Computed values

Compound, Symmetry, System, Method, E_f [eV per atom], measured
Ag4RuO5, "C2/c, no. 15", -, DFT (r2SCAN), -0.47, -
RuSiO6, "P-3, no. 147", -, r²SCAN+U+rVV10, -1.38, -
Cu2Mg2O3, "P4/mmm, no. 123", -, DFT (r2SCAN), -1.66, -
LiHoCdP2, P-3m1, -, DFT (r2SCAN), -1.04, -
Pd3Si, "Pnma, no. 62", no spin, DFT (r2SCAN), -0.61, "Pd3Si (Pnma): formation enthalpy = -253 kJ/mol, or -0.655 eV/atom (298 K)"
Fe2S3, "Cc, no. 9", -, DFT (r2SCAN), -0.47, -
AlN, "R-3m, no. 166", -, DFT (r2SCAN), -0.56, "AlN (hexagonal, P63mc): formation enthalpy = -318 kJ/mol (298 K)"
TiNb4Se8, "P63/mmc, no. 194", -, r²SCAN+rVV10, -1.15, -
alpha-Zn3V2O8, -, -, DFT (r2SCAN), -2.15, -
Fe2TaSi, Fm-3m, -, r²SCAN+rVV10, -0.31, -
Ni4Si3, "I-43d, no. 220", -, DFT (r2SCAN), -0.30, -
ZrWB3, Cmcm, -, DFT (r2SCAN), -0.74, -